First-principles data

compound, symmetry, system, functional, remark, result, measured
SrCuSe2, Cmcm, -, rVV10, -, D(E) averaged from about 0.2 eV below to about 0.2 eV above EF 0.143 states/eV per atom, -
YAu2GaAl, P4/nmm, -, OFR2, -, D(E) averaged from about 0.2 eV below to about 0.2 eV above EF 0.466 states/eV per atom, -
hcp Pd, -, -, PBEsol, -, D(E) averaged from about 0.2 eV below to about 0.2 eV above EF 2.378 states/eV per atom; mean Fermi velocity ⟨vF⟩ 2.504 10⁵ m/s; energy relative to the body-centred cubic (bcc) structure -18.92 meV per atom, -
U2Ni2In, P4/mbm, +2.4% biaxial strain in the (001) plane, HSE06, -, D(E) averaged from about 0.2 eV below to about 0.2 eV above EF 0.492 states/eV per atom; spin polarization near the Fermi level 32.34 %; largest single-site spin moment (m_max) 1.933 Bohr magnetons, -
ordered Cu4Sn0.5Ge0.5, P422, -, PBEsol+SOC, -, D(E) averaged from about 0.2 eV below to about 0.2 eV above EF 0.276 states/eV per atom, -
Zn5Mn2Sb, I4mm, -, r2SCAN+rVV10, not the ground state, D(E) averaged from about 0.2 eV below to about 0.2 eV above EF 0.452 states/eV per atom; largest single-site spin moment (m_max) 3.930 Bohr magnetons, -
TaC2, P6/mmm, -, PBEsol, -, D(E) averaged from about 0.2 eV below to about 0.2 eV above EF 0.449 states/eV per atom; mean Fermi velocity ⟨vF⟩ 7.894 10⁵ m/s, -
alpha-Sr2VO4, I4/mmm, -, mBEEF, -, D(E) averaged from about 0.2 eV below to about 0.2 eV above EF 0.281 states/eV per atom; spin polarization near the Fermi level 99.62 %; largest single-site spin moment (m_max) 1.053 Bohr magnetons, -
Li7Cu, Fmmm, on the lattice of Au7Cu, r2SCAN+rVV10, -, D(E) averaged from about 0.2 eV below to about 0.2 eV above EF 0.402 states/eV per atom, -
Pt3Cu4Sn, C2/m, on the lattice of Pt3Pd4Sn, LDA, -, D(E) averaged from about 0.2 eV below to about 0.2 eV above EF 0.360 states/eV per atom, -
Ge3SSe3Te2, P3m1, -, optB88-vdW, -, D(E) averaged from about 0.2 eV below to about 0.2 eV above EF 0.487 states/eV per atom, -
MgIn, C2/m, -, HSE06, -, D(E) averaged from about 0.2 eV below to about 0.2 eV above EF 0.343 states/eV per atom, -
Mn5Ni, Amm2, +2% uniaxial strain along [010], r²SCAN, -, "D(E) averaged from about 0.2 eV below to about 0.2 eV above EF 1.262 states/eV per atom; strain energy 3.542 meV per atom; σ (uniaxial, tension positive) 5.432 GPa", -
MgRuCuZn, Pmmm, +2.4% biaxial strain in the (001) plane, r²SCAN, -, D(E) averaged from about 0.2 eV below to about 0.2 eV above EF 0.435 states/eV per atom; mean Fermi velocity ⟨vF⟩ 4.361 10⁵ m/s; strain energy 11.55 meV per atom; ⟨σ∥⟩ (tension positive) 5.336 GPa, -
UAsTe, I4/mmm, -, LDA, -, D(E) averaged from about 0.2 eV below to about 0.2 eV above EF 2.380 states/eV per atom; spin polarization near the Fermi level 80.23 %; largest single-site spin moment (m_max) 1.600 Bohr magnetons, "ordered moment = 1.6 μB (UGeTe type, for U)"
AgVS2, R3m, -, LDA, -, D(E) averaged from about 0.2 eV below to about 0.2 eV above EF 0.490 states/eV per atom; mean Fermi velocity ⟨vF⟩ 3.495 10⁵ m/s, -
CrB-type VB, -, -3% uniaxial strain along [010], PBEsol, -, "D(E) averaged from about 0.2 eV below to about 0.2 eV above EF 0.289 states/eV per atom; mean Fermi velocity ⟨vF⟩ 3.882 10⁵ m/s; strain energy 17.50 meV per atom; σ (uniaxial, tension positive) -21.48 GPa", -
VNi, Amm2, -, HSE06, -, D(E) averaged from about 0.2 eV below to about 0.2 eV above EF 0.908 states/eV per atom, -
TiAuAl, P63/mmc, +1.5% biaxial strain in the (10-10) plane, r²SCAN, -, D(E) averaged from about 0.2 eV below to about 0.2 eV above EF 0.888 states/eV per atom; strain energy 5.284 meV per atom; ⟨σ∥⟩ (tension positive) 3.397 GPa, -
CaAu5Si2, Immm, +1% uniaxial strain along [010], r²SCAN, -, "D(E) averaged from about 0.2 eV below to about 0.2 eV above EF 0.295 states/eV per atom; strain energy 0.904 meV per atom; σ (uniaxial, tension positive) 1.483 GPa", -
TiCu3, Fm-3m, -, HSE06, -, D(E) averaged from about 0.2 eV below to about 0.2 eV above EF 0.613 states/eV per atom; mean Fermi velocity ⟨vF⟩ 4.224 10⁵ m/s, -
Mo2Ni, I4/mcm, +0.8% biaxial strain in the (001) plane, SOGGA, -, D(E) averaged from about 0.2 eV below to about 0.2 eV above EF 1.047 states/eV per atom; strain energy 2.193 meV per atom; ⟨σ∥⟩ (tension positive) 3.435 GPa, -
Ti3Ru2In3, P-62m, -, LAK, -, D(E) averaged from about 0.2 eV below to about 0.2 eV above EF 0.741 states/eV per atom, -
Ca2Au2Ga3Al, Cm, "+3.6% uniaxial strain along [100], other dimensions held", MS-B86bl, -, D(E) averaged from about 0.2 eV below to about 0.2 eV above EF 0.288 states/eV per atom, -